An O atom (neighbours Zn at 2.04 Å (which has 4 O), In at 2.15 Å (5 O), In at 2.18 Å (5 O), In at 2.18 Å (3 O); 2.98 Å from the defect) at an O vacancy with one H 2.5 Å away (charge 0; as H on metal; the missing O was bonded to 3 In; the metals nearest to the vacant site are In at 2.1 Å, In at 2.1 Å, In at 2.2 Å, Zn at 2.9 Å and Ga at 3.5 Å) in amorphous InGaZnO4 (cooled at 3 K/ps) was studied in LAK on r²SCAN geometries (remark: a learned potential made the glass; it may ionize in a larger cell; this form is never the stable one in HSE06), where its s-orbital spin population in the atom's PAW sphere equals 0.008 electrons and its np↑ − np↓ within the atomic PAW sphere equals 0.042 electrons.